According to r²SCAN+rVV10, HBr (hydrogen bromide) [Fm3̄m] (under 1.5 GPa pressure) has a density of states within about 0.2 eV of the Fermi level of 0.392 states/eV per atom and a mean Fermi velocity of 3.924 10⁵ m/s. According to DFT (r2SCAN), Hg₂PbSiAs₄ [I4̄2m] has a density of states within about 0.2 eV of the Fermi level of 0.209 states/eV per atom. According to hybrid DFT (HSE06), tetra-auricupride (AuCu) (remark: doubtful: it relaxed to a cell whose proportions differ from the given one's by over 8%) has a density of states within about 0.2 eV of the Fermi level of 0.188 states/eV per atom and a mean Fermi velocity of 13.35 10⁵ m/s. At the DFT (r2SCAN) level, the La-Mn-Ti-Pb compound LaMnTiPb₂ [I4̄m2] (remark: not the ground state; doubtful) shows a density of states within about 0.2 eV of the Fermi level of 0.794 states/eV per atom, a spin polarisation near the Fermi level of -13.72 %, a shear modulus (Hill average) of 16.77 GPa, a Young's modulus (Hill average) of 46.23 GPa, an elastic constant C11 of 86.21 GPa and an elastic constant C12 of 49.82 GPa. According to DFT (LDA), VPt2Te6 [P-3m1] has a density of states within about 0.2 eV of the Fermi level of 0.513 states/eV per atom, a spin polarisation near the Fermi level of 66.51 % and a largest spin moment on one atom of 1.799 μB. At the hybrid DFT (HSE06) level, the Ba-Pd-Ni compound BaPd₃Ni₂ [P6/mmm] shows a density of states within about 0.2 eV of the Fermi level of 0.603 states/eV per atom. At the DFT-PBEsol level, the V-Fe-Co compound VFeCo₆ [P6̄m2] (remark: doubtful) shows a density of states within about 0.2 eV of the Fermi level of 1.081 states/eV per atom, a spin polarisation near the Fermi level of -42.62 %, a largest spin moment on one atom of 2.205 μB, a shear modulus (Hill average) of 114.0 GPa, a Young's modulus (Hill average) of 273.9 GPa and an elastic constant C11 of 364.2 GPa. According to HISS, the Lu-Ni-Ga-Al compound LuNi₄Ga₂Al [R3̄m] has a density of states within about 0.2 eV of the Fermi level of 0.335 states/eV per atom. According to DFT-PBEsol, the Nb-W-Mo compound NbW₂Mo₄ [C2/m] (+1.6% [001] uniaxial strain) has a density of states within about 0.2 eV of the Fermi level of 0.497 states/eV per atom and a uniaxial stress, positive in tension of 4.521 GPa. According to rVV10, PdNb2S6 [C2/m] (+2% uniaxial strain along [010]) has a density of states within about 0.2 eV of the Fermi level of 0.139 states/eV per atom, an energy relative to the unstrained cell of 3.605 meV/atom and a uniaxial stress, positive in tension of 2.975 GPa. At the rev-vdW-DF2 level, TiAsTe4 [P2/m] (remark: doubtful: the k-mesh, or the interpolation on it, may be too coarse) shows a density of states within about 0.2 eV of the Fermi level of 0.490 states/eV per atom. According to MS-B86bl, the La-Ni-Ga compound LaNiGa₃ [I4mm] has a density of states within about 0.2 eV of the Fermi level of 0.487 states/eV per atom.